Simulation summary

According to rev-vdW-DF2, a 4-monolayer WS2 film in the AbA/BcB/CaC/AbA configuration (sites labeled bottom to top, uppercase for anions and lowercase for cations) (remark: not checked against measurements) has a mean electrostatic potential at layer 2's atoms minus layer 1's (from the bottom) of -52.2 mV, a mean electrostatic potential at layer 3's atoms minus layer 2's (from the bottom) of -61.2 mV and a mean electrostatic potential at layer 4's atoms minus layer 3's (from the bottom) of -68.8 mV.
At the r²SCAN+rVV10 level, a 5-layer stack of BN in Ab Bc Cb Ac Cb stacking (sites labeled bottom to top, uppercase for anions and lowercase for cations) (remark: not checked against measurements) shows a mean electrostatic potential at layer 2's atoms minus layer 1's (from the bottom) of 142.2 mV, an electron transfer upward from layer 1 to layer 2 of -3.29 ×10¹² cm⁻², a mean electrostatic potential at layer 3's atoms minus layer 2's (from the bottom) of 1.7 mV, an electron transfer upward from layer 2 to layer 3 of -0.01 ×10¹² cm⁻², a mean electrostatic potential at layer 4's atoms minus layer 3's (from the bottom) of -121.6 mV and an electron transfer upward from layer 3 to layer 4 of 3.28 ×10¹² cm⁻².